Computed values

interstitial O near the a-SiO2/a-InGaZnO4 interface, defect 4.7 Å deep in amorphous InGaZnO4 from interface 1, attached to 1 In, 1 O and 1 Zn when its charge is +2, to 1 Ga, 1 In and 1 Zn when it is -2 by DFT (r2SCAN) (remark: one site in one model; a metastable level in HSE06; the glass itself may hold the carrier; not converged with the cell's size; the same calculation in HSE06 missed its lab check) → thermodynamic charge-state transition energy (0/-1) measured from the valence band top of amorphous InGaZnO4 1.28 eV, thermodynamic charge-state transition energy (-1/-2) measured from the valence band top of amorphous InGaZnO4 0.55 eV
C on O's site near the interface of amorphous Al2O3 on amorphous InGaZnO4, 3.5 Å into the amorphous InGaZnO4 from interface 2 by DFT (r2SCAN) (remark: one site in one model; one charge is only metastable; the glass itself may hold the carrier; a nearby site is lower; a lower state of another sort isn't counted; includes a wider rearrangement of the stack; an unsure charge correction; the same calculation in HSE06 missed its lab check) → thermodynamic charge-state transition energy (+6/+4) measured from the valence band top of amorphous InGaZnO4 1.65 eV